DFT results

Y2Ru3CoSi4 (space group P-4m2, tetragonal)
functional: AM05
density of states within about 0.4 eV of the Fermi level: 0.507 states/eV per atom

In4Al2P3Sb3 (space group R3)
functional: r²SCAN
density: 4.768 g/cm³
mean distance to the nearest neighbour: 2.577 Å
lattice constant a: 7.400 Å
lattice constant c: 21.41 Å
mean distance from Sb to its 4 nearest neighbours: 2.733 Å

Sc4Ag2ZnGa (space group R-3m, rhombohedral), (11-20) slab, t_film = 4.7 Å
functional: HISS
calculated band gap: 0.00 eV

SrBi2O4 (space group C2/m), Rh substituting for Bi (site 2 of 2), 1 in 8
functional: r2SCAN+D3(BJ)
remark: doubtful
largest spin moment on one atom: 1.071 μB

CaPtGe (space group P31m, trigonal), Si-for-Ge substitution (Si_Ge), 1 out of 9
functional: GGA-PBEsol
substitution energy: -0.05 eV

LaIrGe (space group P63/mmc, hexagonal), (11-20) slab, t_film = 6.4 Å
functional: HSE
calculated band gap: 0.00 eV
experiment: bulk LaIrGe (tI12 (LaPtSi), I41md): band gap 0 eV (a metal, no gap)

HfCo4As2 (space group P42/mnm, tetragonal), (100) slab, t_film = 3.5 Å
functional: PBEsol+DMFT
largest lasting moment of a d shell in the paramagnet: 1.065 μB
largest instantaneous moment of a d shell: 1.673 μB
mass enhancement of the quasiparticles: 2.584

AlB4N5 (space group Imm2, orthorhombic), neutral Al-on-B antisite (Al_B) (site 2 of 2), 50-atom cell, chemical potentials of the pure elements
functional: SevenNet-0+D3(BJ) (machine-learned potential)
remark: doubtful: the cell isn't fully relaxed
formation energy: 0.91 eV

HgGeSe (space group Pmn21, orthorhombic), (100) slab, t_film = 11.6 Å
functional: GGA-PBEsol
calculated smallest direct gap: 0.379 eV

Cu8Al3 (space group C2/m, monoclinic)
functional: HSE
calculated band gap: 0.00 eV

RuAsSe (space group P21/c), (110) surface, 8.2 Å film
functional: GGA-PBEsol
remark: doubtful: the gap is so narrow that the bands may be crossed or inverted
calculated band gap: 0.13 eV

Y2Pt3Cu (space group P63/mmc, hexagonal), (10-10) slab, t_film = 14.1 Å
functional: HSE
remark: doubtful: it includes the strain energy of another functional's geometry
surface energy: 1.67 J/m2

Fe2BiSb3F16 (space group Cm, monoclinic)
functional: r²SCAN
remark: doubtful
mean electron effective mass: 4.75 m_e

MgBe2Te3 (space group Cc, monoclinic), (010) slab, t_film = 18.9 Å
functional: HISS
ionization energy: 6.04 eV

GeTiSe3 (space group R-3, rhombohedral), free-standing 2D crystal, 2-layer stack
functional: HSE
electron affinity: 4.75 eV

HfTa4Nb2C7 (space group C2/m, monoclinic), neutral interstitial N atom (N_i), simulation box of 28 atoms
functional: r2SCAN+D3(BJ)-ATM
density of states within about 0.4 eV of the Fermi level: 0.275 states/eV per atom

RbK2I3 (space group Immm, orthorhombic), Cs-for-K substitution (Cs_K), 1 out of 10
functional: GGA-PBEsol
remark: doubtful: it relaxed to a cell whose proportions differ from the given one's by over 8%
substitution energy: -0.10 eV

Ta5Al6 (space group Cmmm, orthorhombic)
functional: GGA-PBEsol
volume: 16.3 Å³/atom

CdHg3Zn2S6 (space group P3m1, trigonal)
functional: HSE
calculated widest gap near the Fermi level: 1.196 eV
calculated gap between filled and empty levels: 1.196 eV

In5GaP5As (space group Pmm2, orthorhombic), neutral vacancy on the P sublattice (V_P) (site 1 of 5), 24-atom cell, chemical potentials of the pure elements
functional: HSE
remark: doubtful: it includes the strain energy of another functional's geometry
formation energy: 2.75 eV

Ba3YHf2O9 (space group P-3m1, trigonal), neutral vacancy on the Hf sublattice (V_Hf), 30-atom cell, chemical potentials of the pure elements
functional: r²SCAN
formation energy: 19.60 eV

FeSi2 (iron disilicide) (space group Cmce, orthorhombic), Ru-for-Fe substitution (Ru_Fe) (site 1 of 2), 1 out of 8
functional: r²SCAN
substitution energy: -0.56 eV

URuB4 (space group Cmmm, orthorhombic), (010) slab, t_film = 14.0 Å
functional: LDA+SOC
work function: 3.52 eV

ZrCu4Zn (space group F-43m, cubic), neutral vacancy on the Cu sublattice (V_Cu), simulation box of 24 atoms
functional: GGA-PBEsol
density of states within about 0.4 eV of the Fermi level: 0.418 states/eV per atom